Simulation summary

According to DFT (r2SCAN), Ag2Ga2Sn (C2/m) has a computed band gap of 0.00 eV. According to r2SCAN shifted to the HSE06 gap + SOC, Na4OAt2 (I4/mmm) has a direct optical absorption onset E_onset at 1 μm⁻¹ of 2.82 eV, a computed blueshift of the absorption onset from the bandgap of 0.04 eV, a direct optical absorption onset E_onset at 10 μm⁻¹ of 4.21 eV, a direct optical absorption coefficient α at λ = 589 nm of 0.00 per μm and a photovoltaic efficiency limit of a 0.5 μm film from direct optical transitions of 6.6 %. According to r2SCAN shifted to the HSE06 gap, CaAuScS3 (Cmcm) has a computed blueshift of the absorption onset from the bandgap of 0.67 eV, a direct optical absorption onset E_onset at 10 μm⁻¹ of 3.47 eV, a direct optical absorption coefficient α at λ = 589 nm of 0.00 per μm and a photovoltaic efficiency limit of a 0.5 μm film from direct optical transitions of 3.0 %. At the r2SCAN+rVV10 shifted to the HSE06 gap level, Bi4SnSe7 (P-3m1) shows a refractive index for 589 nm light polarised normal to the c axis of 5.93 and a n (E ∥ c, λ = 589 nm) of 4.99.